Calculated properties

According to harmonic phonons in HSE06 (as a correction to r2SCAN's), α-Al2O3 [R-3c] has a 1D u_rms (O, 298 K, HSE06) of 0.057 Å and a HSE06 oxygen phonon band center of 545 cm-1.
At the G0W0 with spin-orbit coupling level, BeSiSbP [Cc] shows a computed energy gap of 1.4 eV.
At the r2SCAN level, SnNa2S3 [Cmc21, no. 36] shows a ΔEf of -1.0 eV per atom.
At the HSE06 level, Mg4HgS5 [Cmc21] shows a volume per atom of 23 Å3/atom.
According to HSE06, Ga2MgTe2Se2 [C2, no. 5] has a computed energy gap of 2.3 eV.
At the r2SCAN level, the Sc3GeSe2(010) surface [Immm, no. 71] shows a work function of 3.3 eV.
According to r2SCAN, Zr2Ti3Si4 [P21/c] has a shear elastic modulus of 109 GPa and an elastic modulus of 263 GPa.
According to r2SCAN, Ta5Ge3 [I4/mcm, no. 140] has a ΔEf of -0.4 eV per atom.
According to HSE06, WLa3O7 [Pnma, no. 62] has a volume per atom of 15 Å3/atom.
At the r2SCAN level, ordered Cd0.2Zn0.8S [I-4, no. 82] shows a bulk modulus K of 74 GPa.
According to r2SCAN, Ga3Sr5 [I4/mcm, no. 140] has a ΔEf of -0.4 eV per atom.
According to r2SCAN, Co3Al2B2 [P2/m] has a principal plasma energy ratio ħω_p,mid/ħω_p,max of 0.80, a solar absorptance αs (flat surface) of 51 %, a luminous transmittance in daylight (10 nm film) of 31 %, a plasmonic figure of merit −ε′/ε″ at 532 nm of 0.00, a reflectance at 532 nm of 43 % and a reflectivity difference ΔR between polarisations at λ = 532 nm of 4 points.
At the optB86b-vdW level, Bi3S4 [R-3m] shows a volumetric mass density of 6.84 g/cc, a signed distance to the hull of all other phases (positive above) of 80 meV/atom and a DOS at EF of 0.35 per eV per atom.
At the r2SCAN+U level, SrZnVP2O8 [P-1, no. 2] shows a bulk modulus K of 90 GPa.
At the Boltzmann equation in r2SCAN+rVV10 level, ordered Mg0.8Zn0.2Te [R3m, no. 160] (temperature: 300, grain: 1) shows an average lattice thermal conductivity at room temperature from the Boltzmann transport equation with r2SCAN of 8.58 W/(m·K), a lowest principal lattice thermal conductivity at room temperature from the phonon Boltzmann equation with r2SCAN force constants of 7.61 W/(m·K), a highest-to-lowest directional ratio of lattice thermal conductivity κl at room temperature obtained by solving the BTE with r2SCAN force constants of 1.19, a mean phonon Γ/ω at room temperature (r2SCAN BTE) of 0.90 %, an off-diagonal share of the lattice thermal conductivity at room temperature from r2SCAN Boltzmann transport of 1.23 % and a κl,avg at room temperature and grain size d = 1 nm from r²SCAN Boltzmann transport calculations of 0.362 W/(m·K).
At the isotropic Eliashberg theory in r2SCAN level, Cu3SeBr2 [Imm2, no. 44] shows an isotropic Eliashberg Tc (r2SCAN, SOC-corrected where applicable) of 0.0 K.
At the r2SCAN level, parsonsite (Pb2UO10P2) shows a bulk modulus K of 45 GPa.
At the r2SCAN+rVV10 level, NbSbO4 [Pbcn, no. 60] shows a ΔEf of -2.2 eV per atom.
According to HSE06, Be4Te3Se [P-4m2] has a volume per atom of 21 Å3/atom.
According to r2SCAN, Zr3TiN4 [Cmmm] has a total magnetic moment per atom of 0.0 μ_B/atom.
According to r2SCAN+rVV10, TlGeF3 [P1, no. 1] has a volume per atom of 19 Å3/atom.
According to HSE06, Pt3MgO6 [Cmmm, no. 65] has a HSE06 lattice thermal conductivity in the a direction at room temperature from the phonon BTE of 33.62 W/(m·K), a HSE06 phonon thermal conductivity in the b direction at room temperature from Boltzmann transport theory of 23.59 W/(m·K), a HSE06 κph(300 K) along the crystallographic c axis from the Peierls–Boltzmann equation of 44.28 W/(m·K), a Λ at κ_cum/κL = 0.5 (HSE06 phonon BTE, 300 K) of 129.1 nm, an average isotopically pure lattice thermal conductivity at room temperature (BTE, HSE06) of 34.28 W/(m·K) and a τ_4ph⁻¹/τ_tot⁻¹ for heat-carrying phonons at room temperature (HSE06, Boltzmann equation) of 7.7 %.
At the HSE06 level, GaY3O6 [Cmc21, no. 36] (temperature: 300) shows a HSE06 κph(300 K) along the crystallographic c axis from the Peierls–Boltzmann equation of 6.22 W/(m·K).
According to r2SCAN+rVV10, SnLi2S3 [C2/c, no. 15] has a bulk modulus K of 48 GPa.